First-principles data

gas-phase silylation reaction Ti(N(CH3)2)4 + SiH4 → Ti(N(CH3)2)3(SiH3) + HN(CH3)2
functional: ωB97X-D3(BJ)
change in entropy from reactants to products at 298 K and 1 bar: 27.8 J/(mol K)
ΔZPE of reaction: 12.6 kJ/mol

exchange reaction MoO2I2(g) + AlCl3(g) → MoO2ClI(g) + AlCl2I(g)
functional: ωB97X-D3(BJ)
change in entropy from reactants to products at 298 K and 1 bar: 16.6 J/(mol K)
ΔZPE of reaction: 0.1 kJ/mol

gas-phase oxidative addition of SiH2Cl2 to Mo(CO)5 to form MoH(SiHCl2)(CO)5
functional: ωB97X-D3(BJ)
remark: the bond is only partly broken in the product
change in entropy from reactants to products at 298 K and 1 bar: -165.6 J/(mol K)
ΔZPE of reaction: 3.9 kJ/mol

gas-phase abstraction Ru(dmbd)(CO)3 + Cl → Ru(CH3C(CH2)C(CH2)CH2)(CO)3 + HCl, dmbd: 2,3-dimethylbutadiene
functional: ωB97X-D3(BJ)
change in entropy from reactants to products at 298 K and 1 bar: 28.5 J/(mol K)
ΔZPE of reaction: -18.4 kJ/mol

exchange reaction GeCl4(g) + SiH3N(CH3)2(g) → GeCl3N(CH3)2(g) + SiH3Cl(g)
functional: ωB97X-D3(BJ)
change in entropy from reactants to products at 298 K and 1 bar: 1.0 J/(mol K)
ΔZPE of reaction: 0.4 kJ/mol

gas-phase reaction HfCp2Cl2 + Si(OH)(NH2)3 → Hf(OSi(NH2)3)CpCl2 + CpH, second reactant: a molecular model of a silanol on nitride; surface modeled: silicon nitride
functional: ωB97X-D3(BJ)
change in entropy from reactants to products at 298 K and 1 bar: 6.4 J/(mol K)
ΔZPE of reaction: -5.2 kJ/mol

gas-phase reaction Al(CH3)3 + Si(O)(OSiH3)2 → Al(OSi(CH3)(OSiH3)2)(CH3)2, second reactant: a molecular model of a silanone, which is an Si=O; surface modeled: silica
functional: ωB97X-D3(BJ)
remark: the new group bends back onto the metal, which a surface may not allow
change in entropy from reactants to products at 298 K and 1 bar: -192.4 J/(mol K)
ΔZPE of reaction: 13.6 kJ/mol

gas-phase oxidative addition of HI to Pt(CH3)2 to form PtH(CH3)2I
functional: ωB97X-D3(BJ)
change in entropy from reactants to products at 298 K and 1 bar: -134.7 J/(mol K)
ΔZPE of reaction: 14.5 kJ/mol

gas-phase abstraction Ir(EtCp)(chd) + OH → Ir(cyclo[C(CHCH3)CHCHCHCH])(chd) + H2O, chd: 1,3-cyclohexadiene
functional: ωB97X-D3(BJ)
change in entropy from reactants to products at 298 K and 1 bar: 18.5 J/(mol K)
ΔZPE of reaction: -4.6 kJ/mol

gas-phase reaction Al(CH3CH(CH3)O)(CH3)2 + Si(OH)(OSiH3)3 → Al(OSi(OSiH3)3)(CH3CH(CH3)O)(CH3) + CH4, second reactant: a molecular model of a lone silanol; surface modeled: silica
functional: ωB97X-D3(BJ)
remark: the new group bends back onto the metal, which a surface may not allow
change in entropy from reactants to products at 298 K and 1 bar: -119.3 J/(mol K)
ΔZPE of reaction: 7.7 kJ/mol

gas-phase oxidative addition of HCl to NiCl2 to form NiHCl3
functional: ωB97X-D3(BJ)
remark: a species has a lower, rearranged form
change in entropy from reactants to products at 298 K and 1 bar: -110.3 J/(mol K)
ΔZPE of reaction: 2.0 kJ/mol

gas-phase abstraction Ru(C2H5)Cp(CO)2 + CH3 → Ru(C2H4)Cp(CO)2 + CH4
functional: ωB97X-D3(BJ)
change in entropy from reactants to products at 298 K and 1 bar: 3.5 J/(mol K)
ΔZPE of reaction: 0.8 kJ/mol

gas-phase reaction between Al(CH3)2Cl and CH3 yielding Al(CH3)2 and CH3Cl by abstraction
functional: ωB97X-D3(BJ)
change in entropy from reactants to products at 298 K and 1 bar: 0.5 J/(mol K)
ΔZPE of reaction: 14.8 kJ/mol

gas-phase oxidative addition of H2O to Ru(CO)4 to form RuH(OH)(CO)4
functional: ωB97X-D3(BJ)
change in entropy from reactants to products at 298 K and 1 bar: -149.3 J/(mol K)
ΔZPE of reaction: 4.0 kJ/mol

the gas-phase oxidative addition PtCl2(CO) + SiH2Cl2 → Pt(SiH2Cl)Cl3(CO)
functional: ωB97X-D3(BJ)
remark: a species has a lower, rearranged form
change in entropy from reactants to products at 298 K and 1 bar: -171.1 J/(mol K)
ΔZPE of reaction: 4.0 kJ/mol

exchange reaction HfF4(g) + SiH2Cl2(g) → HfHF3(g) + SiHCl2F(g)
functional: ωB97X-D3(BJ)
change in entropy from reactants to products at 298 K and 1 bar: 15.0 J/(mol K)
ΔZPE of reaction: -2.6 kJ/mol

gas-phase conversion of TaBr5 to Ta(NH2NH)Br4 via protonolysis by N2H4 with release of HBr
functional: ωB97X-D3(BJ)
change in entropy from reactants to products at 298 K and 1 bar: -20.0 J/(mol K)
ΔZPE of reaction: -9.4 kJ/mol

gas-phase conversion of MoO2F2 to MoO2(SiCl3)F via silylation by SiHCl3 with release of HF
functional: ωB97X-D3(BJ)
remark: a species has a lower, rearranged form
change in entropy from reactants to products at 298 K and 1 bar: -8.7 J/(mol K)
ΔZPE of reaction: -3.1 kJ/mol

the gas-phase protolysis Mo(CH2CHCH2)Cp(CO)2 + N2H4 → Mo(NH2NH)Cp(CO)2 + CH3CHCH2
functional: ωB97X-D3(BJ)
change in entropy from reactants to products at 298 K and 1 bar: 21.2 J/(mol K)
ΔZPE of reaction: -2.6 kJ/mol

the gas-phase ligand exchange WOCl4 + AlH3 → WH(O)Cl3 + AlH2Cl
functional: ωB97X-D3(BJ)
change in entropy from reactants to products at 298 K and 1 bar: 32.0 J/(mol K)
ΔZPE of reaction: 7.1 kJ/mol

vapor-phase oxidative insertion of the acetylacetonate complex Ir(acac) into CH3CH2I yielding Ir(C2H5)(acac)I, acac: acetylacetonate
functional: ωB97X-D3(BJ)
change in entropy from reactants to products at 298 K and 1 bar: -183.2 J/(mol K)
ΔZPE of reaction: 1.5 kJ/mol

the gas-phase ligand exchange ZrCl4 + AlI3 → ZrCl3I + AlClI2
functional: ωB97X-D3(BJ)
change in entropy from reactants to products at 298 K and 1 bar: 20.0 J/(mol K)
ΔZPE of reaction: 0.2 kJ/mol

gas-phase silylation MoH2Cp2 + SiH4 → MoH(SiH3)Cp2 + H2
functional: ωB97X-D3(BJ)
change in entropy from reactants to products at 298 K and 1 bar: -26.9 J/(mol K)
ΔZPE of reaction: -7.5 kJ/mol

the gas-phase insertion Pt(MeCp)(CH3)3 + SiH2 → Pt(SiH2CH3)(MeCp)(CH3)2
functional: ωB97X-D3(BJ)
change in entropy from reactants to products at 298 K and 1 bar: -175.6 J/(mol K)
ΔZPE of reaction: 17.9 kJ/mol